First-principles data

PBEsol gives Pb on the Bi site in a sheet of BiSbS3 (1 in 4) a substitution energy of 0.45 eV.